At the RPBE//r2SCAN+rVV10 level, one-OH-one-H-per-dimer Si(100)-(2×1) with all OH on the same side of the row, after 1.7 nm⁻² of the OH is displaced by F (lateral cell area of 1.18 nm²) (remark: r2SCAN+rVV10 missed its lab check on level shifts) shows a shift of the vacuum level from the unmodified surface (against the potential deep in the slab) of 0.47 eV.

At the ωB97M-V//PBE0-D3(BJ) level, the gas-phase reaction AlCl2(Me-amd) → AlCl2 + Me-amd (Me-amd: N,N'-dimethylacetamidinato) (remark: not checked against measurements) shows a bond dissociation enthalpy at 298 K of 521.0 kJ/mol, a Gibbs energy of reaction at 298 K and 1 bar of 466 kJ/mol, a Gibbs energy of reaction at 500 K and 1 bar of 425 kJ/mol and a Gibbs energy of reaction at 700 K and 1 bar of 384 kJ/mol.

According to ωB97X-D3(BJ), gaseous FeCpMe(CO)⁻ (doublet, anion of: carbonyl(cyclopentadienyl)(methyl)iron) has a shortest Fe-C distance (center to ligand) of 1.713 Å, a longest Fe-C distance (center to ligand) of 2.214 Å, a C-Fe-C angle of 95 degrees, a smallest C-Fe-Cp angle of 130 degrees and a largest C-Fe-Cp angle of 135 degrees.

At the rev-vdW-DF2 on r2SCAN+rVV10 geometries level, the reaction Si-O + H2O → Si-OH + H-O of one molecule with one Si-O bond in x = 1.5 composition of a-SiOₓ modeled by Si44O66 (scission of a representative 1.64 Å bond, with 4 O around the attacked silicon and 2 Si subtending 124° at the leaving oxygen) (remark: barely checked against measurements; the glass is a bond-switching model; probably about 0.2 eV too low, to judge by coupled cluster on molecules; the highest of 2 saddles; a higher saddle may lie on the way) shows a transition-state energy (relative to the free gas and the empty glass) of 1.52 eV and an activation barrier (from the molecule's lowest state beside the bond) of 2.11 eV.

At the r2SCAN+rVV10 level, initially adsorbate-free monoclinic HfO2(001) (restructured, HF uptake of 2.8 molecules nm⁻²) (lateral cell area of 1.05 nm²) (remark: a rebuilt layer, which a real surface needn't reach) shows a mean Bader charge before the modification (surface Hf bonded to 1 F of the added atoms) of 2.65 e, a mean Bader charge after the modification (surface Hf bonded to 1 F of the added atoms) of 2.74 e, a mean length of the intact back bonds to O before the modification (surface Hf bonded to 1 F of the added atoms) of 2.099 Å and a mean length of the intact back bonds to O after the modification (surface Hf bonded to 1 F of the added atoms) of 2.151 Å.

At the LAK ΔSCF on r2SCAN geometries level, an O atom (neighbours Ga at 1.83 Å (which has 4 O), Zn at 2.11 Å (5 O), In at 2.18 Å (5 O), In at 2.32 Å (5 O); 3.04 Å from the defect) at an O vacancy holding one H (charge -1; as H on metal; the missing O was bonded to 2 In and 1 Zn; nearest metals In at 1.7 Å, In at 2.1 Å, Zn at 2.1 Å, In at 3.4 Å and In at 3.5 Å) in In-Ga-Zn oxide (amorphous, 4:2:3 metal atomic ratio) (remark: not checked against measurements; a learned potential made the glass; metals trap two of the electrons, and in HSE06 such forms are almost never as stable as charge +1; without the cell's charged background, about 0.2 eV higher per unit of positive charge) shows a core-level O 1s binding-energy shift (relative to its element's mean in the defect-free film) of -0.23 eV.

According to RPBE-D3//r2SCAN+rVV10, the O adatom on GaN(0001) with 0.75 ML OH and 0.25 ML H2O (per top-layer Ga atom) (surface concentration 0.95E14 cm-2) (remark: not checked against measurements; the slab has an unscreened polarization field; the surface is metastable, as it has a lower form; a bond of the surface opens) has an adsorption energy (negative if bound) of -1.64 eV and an adsorption energy (against half a free O2 molecule) of 1.25 eV.

At the transition-state theory on r2SCAN+rVV10 level, the reaction MoF6 → MoF5* + F* at a full inhibitor layer of bis(dimethylamino)dimethylsilane (bound by SiMe2(NMe2)2 → SiC4H12N* + C2H6N*; 1.3 per nm²) on bare W(110) (1.48 nm² cell, gas at 10 Pa) (remark: not checked against measurements; an unconfirmed saddle; other bonds change too; the inhibitors move aside, over an unknown barrier; with estimated vibrations) shows a log10 of the prefactor of the reaction from the adsorbed state in s⁻¹ (400 °C) of 13.2 and a log10 of the rate constant of the reaction from the adsorbed state in s⁻¹ (400 °C) of 11.6.

At the PBE0-D3(BJ) on r2SCAN+rVV10 geometries level, one N2 molecule in a-SiC:H with 42 at.% H (modeled as Si40C44H60) (at the bottleneck of one cell, in a ring of 9 Si and 9 C atoms, centered 1.51 Å from the nearest atom of the unperturbed glass, shortest contact N–H 1.86 Å) (remark: not checked against measurements; the glass is a bond-switching model; the top is approximate, as no saddle converged) shows a barrier to permeation (highest point of the easiest path through the glass, relative to the free gas) of 1.88 eV and a barrier to diffusion (highest point of the easiest path through the glass, relative to the lowest site) of 2.20 eV.

According to PBE0-D3(BJ) on r2SCAN+rVV10 geometries, the reaction B-C + H2O → B-OH + H-C of one molecule with one B-C bond in amorphous SiBCN with 8% H (modelled as Si28B24N54C8H10) (at one 1.64 Å bond picked for a low transition state and for a low product, with the attacked B bonded to 1 N and 2 C, and the leaving C to 2 B and 2 Si at angles of 91°, 117° and 121° to the bond) (remark: the glass is a bond-switching model; this glass's gap and easiest reactions may be those of defects) has a calculated gap of the cell at Γ (before the molecule comes) of 3.82 eV.

At the optB88-vdW//rev-vdW-DF2 level, bond scission in SiCl3I* yielding SiCl2I* + Cl* on Si-terminated TiSi(210) (axes chosen so that b < c < a) (remark: not checked against measurements) shows a reaction energy (each species adsorbed separately) of -1.79 eV.

At the CCSD(T)//ωB97X-D3(BJ) level, the gas-phase dissociative ionization e⁻ + SiF(NMe2) → SiF + NMe2⁺ + 2 e⁻ (remark: not checked against measurements; a ground state's spin is unsure; the ion is taken intact, though it has a lower isomer) shows a thermochemical threshold energy at 0 K of 13.16 eV.

According to rev-vdW-DF2, the elementary step *H2O + *O → 2 *OH over Ru(0001) (remark: this method missed its lab check) has an activation barrier from the separately adsorbed reactants of 0.53 eV.

At the LAK with a full core hole on r2SCAN geometries level, an O atom (neighbours Ga at 1.83 Å (which has 4 O), Ga at 1.92 Å (5 O), Ga at 1.99 Å (3 O); 3.23 Å from the defect) at an O vacancy (charge 0; the missing O was bonded to 3 Ga; nearest metals Ga at 1.6 Å, Ga at 1.6 Å, Ga at 3.0 Å, Ga at 3.1 Å and Ga at 3.8 Å) in Ga2O3 in the amorphous state (1 eV smearing, energy calibration from the experimental ZnO peak position) (remark: not checked against measurements; a learned potential made the glass) shows a peak cross-section of the O K-edge absorption (1st of 3 peaks) of 1.23 Mb, a peak cross-section of the O K-edge absorption (2nd of 3 peaks) of 1.19 Mb and a peak cross-section of the O K-edge absorption (3rd of 3 peaks) of 0.40 Mb.

At the RPBE ΔSCF on r2SCAN+rVV10 geometries level, a surface Ti atom (bonded to H and 8 Si; 0.1 Å below the adsorbate-free surface's top heavy atom) beside reacted HCl (split into Cl (on Ti) and H (on Si and Ti)) on clean C54-TiSi2(001) slab (areal coverage of 0.64 per square nanometer) (remark: its lab check passed, but had no case like this; the thin slab distorts; the surface is metastable, as it has a lower form; includes a rearrangement of the slab; its calibration, in a metal, may not carry over; other products may be lower) shows a core-level Ti 2p3/2 binding energy (from the Fermi level, calibrated to one measured line) of 453.85 eV.

At the r2SCAN ΔSCF on HSE06 geometries level, an O atom (bonded to 1 Si at 1.62 Å and 1 Zr at 2.06 Å with an angle of 120°; 2.5 Å from the defect's centre; 0.5 Å into the amorphous SiO2 from the interface) at an O vacancy (charge 0; 1.8 Å into the orthorhombic Hf0.5Zr0.5O2 from the interface) in a stack of orthorhombic Hf0.5Zr0.5O2(100) film on an amorphous SiO2 substrate (remark: atoms' shifts narrowly missed their lab check; one small model of the interface; the alloy is an ordered stand-in) shows a core-level O 1s binding-energy shift (relative to the same atom without the defect) of -0.10 eV.

At the r2SCAN on r2SCAN+rVV10 geometries level, one triplet O2 molecule in amorphous hydrogenated silicon nitride (SiN:H) with 20 atomic percent hydrogen (simulation cell Si44N62H26) (remark: not checked against measurements; the glass is a bond-switching model; the search can miss sites where the gas takes an electron or reacts) shows a solution energy at the lowest site (from the free gas, negative if bound, median over 5 cells) of 0.21 eV.

According to r2SCAN+rVV10, polar orthorhombic (Pca21) Hf0.5Zr0.5O2 with Si on 6.25% of the cation sites ((001) film at -2% biaxial strain, one quasi-random Hf15Zr15Si2O64 cell, uniform polarization reversal with the polar and spacer layers swapping roles) has a mean travel of the anions relative to the cations of 0.488 Å and an effective charge of an anion over its travel of -2.00 e.

At the RPBE//rev-vdW-DF2 level, SiH3F on (110)-oriented tetragonal MoSi2 with a mixed Mo/Si terminating layer (remark: the same calculation in rev-vdW-DF2 missed its lab check on binding energies) shows a harmonic free energy of adsorption at 10 Pa (200 °C) of 0.47 eV, a harmonic free energy of adsorption at 10 Pa (300 °C) of 0.72 eV and a harmonic free energy of adsorption at 10 Pa (400 °C) of 0.96 eV.

At the ωB97M-V//ωB97X-D3(BJ) level, the gas-phase reaction HF + Si(NH2)3 → H + SiF(NH2)3 (second reactant: a molecular model of a K centre, which is a threefold Si with an unpaired electron; surface modeled: silicon nitride) (remark: not checked against measurements) shows an activation enthalpy at 298 K (from separated reactants, doublet path) of 29.7 kJ/mol.

According to PBEsol, oxygen-deficient Al-doped rutile TiO2 (2 Ti-site Al and 1 O vacancy in 16 f.u.) (lowest-energy arrangement considered, +2% biaxial epitaxial strain, (101) film, SG P1, axes as in ideal rutile) (remark: not checked against measurements; the rutile cell can't hold a distortion that may lower it; for one orientation of the dopants) has a lattice constant a of 4.631 Å, a lattice constant b of 4.672 Å, a lattice constant c of 2.921 Å, a volume per formula unit of 31.58 Å³ and a largest deviation of a cell angle from 90° of 1.7 degrees.

According to RPBE, the exchange of a host Mo atom with a neighboring Mo vacancy in Al8Mo3 [C2/m] (jump between crystallographically equivalent 4i Mo sites 3.33 Å apart, Δr = (-0.19, 0, -0.32) in direct coordinates, unit cell with beta = 101 deg) (remark: not checked against measurements) has an energy barrier of 3.28 eV.

According to rev-vdW-DF2, the reaction CH3NC* → CH2NC* + H* on Ru/Si-terminated CsCl-type RuSi(110) has a C-H distance in the transition state (breaking bond) of 1.69 Å, a magnitude of the transition state's imaginary frequency (rigid slab) of 764 cm-1, a net Bader charge on the adsorbate in the transition state of -1.11 e and a zero-point correction to the forward barrier of -0.17 eV.

At the r2SCAN-D4//ωB97X-D3(BJ) level, the gas-phase ion-pair formation e⁻ + SiH(NHtBu) → Si(NHtBu)⁺ + H⁻ + e⁻ (remark: not checked against measurements) shows a thermochemical threshold energy at 0 K of 8.77 eV.

At the rev-vdW-DF2 level, 6-atom Rh nucleus on a substrate-free MoS2 monolayer with one S vacancy for every 16 top S sites (adsorbed without reacting with the surface) (remark: the same calculation in r2SCAN+rVV10 missed its lab check; rests on an intact structure that is metastable against reacting with the surface; the program warned about an electronic state) shows an energy of the heaped or upright form less the flat-lying form of -0.58 eV.

At the r2SCAN level, interstitial N at the Σ3 (112)[1-10] symmetric tilt grain boundary in CsCl-type RuAl (one solute atom per 0.87 nm²) (remark: not checked against measurements; the host has moments that may be an artifact) shows a segregation energy from an interstitial site in bulk RuAl (negative if bound) (most stable site) of -1.01 eV.

According to ωB97M-V/SMD//B3LYP-D4, the aqueous cleavage of the Si-O bond of Si(C2H5)(OH)2-OSiH3 (a cluster model of a low-k film or a silane's monolayer) by water (helped by H3PO4) (3 additional explicit water molecules, 1 M etchant, associative mechanism) (remark: this method missed its lab check) has a Gibbs energy barrier at 25 °C (largest rise from the reactants or any minimum reached first) of 100.3 kJ/mol, a log10 of the Eyring rate per bond in s⁻¹ (25 °C, 1 mol/L of etchant) of -4.8 and a log10 of the second-order Eyring rate constant per bond in L mol⁻¹ s⁻¹ (25 °C, dilute limit) of -4.8.

According to r2SCAN-D4//PBE0-D3(BJ), the gas-phase reaction MoO2(OMe)2 → MoO2(OMe) + OMe (remark: not checked against measurements) has a bond dissociation enthalpy at 298 K of 399.8 kJ/mol.

According to PBEsol, diffusion of the P_Si-V_Si complex in 4H-SiC (path: the lowest for long-range travel within one plane, charge +1) (remark: a change of spin could lower the barrier; a rival form or path lies close; not checked against measurements) has a migration volume (positive if pressure raises the barrier) of 10.1 Å³, a slope of the migration barrier with tensile biaxial strain in the (001) plane of -84 meV/%, a slope of the migration barrier with tensile strain under uniaxial stress along [100] (minimum over orientations) of -93 meV/% and a slope of the migration barrier with tensile strain under uniaxial stress along [100] (maximum over orientations) of 87 meV/%.

At the r2SCAN+rVV10 level, polar orthorhombic Hf0.5Zr0.5O2 (space group 29) with a cation-site Ti fraction of 6.25% (film constrained in plane to the (111) net of the polar phase, biaxially strained by -2%, own lowest-energy orientation, alloy modeled by one Hf15Zr15Ti2O64 SQS) (remark: not checked against measurements) shows a shortest edge of the pseudocubic cell of 4.992 Å, a middle edge of the pseudocubic cell of 5.007 Å and a longest edge of the pseudocubic cell of 5.193 Å.

At the HSE06 ΔSCF on r2SCAN+rVV10 geometries level, a surface O atom (bonded to H and 2 Zr; 0.1 Å above the adsorbate-free surface's top heavy atom) beside reacted acetylacetone (enol) (split into C5H7O2 (on Zr) and H (on O)) on bare m-ZrO2(-111) surface (areal coverage of 0.75 per square nanometer) (remark: its lab check passed, but had no case like this; other products may be lower) shows a core-level O 1s binding energy (from the vacuum level of the adsorbate-free surface, calibrated to one measured line) of 536.66 eV and a core-level O 1s binding-energy shift (relative to the substrate's own line) of 1.48 eV.

At the PBEsol on HSE06 geometries level, the C_Si defect in beta-Si3N4 [P6_3/m] (charge state -1, total spin 1/2, approximate point group C1) (remark: this charge is never the stable one) shows a net spin on all the C atoms of 0.55 electrons, a net spin on all the N atoms of 0.26 electrons and a net spin on all the Si atoms of 0.19 electrons.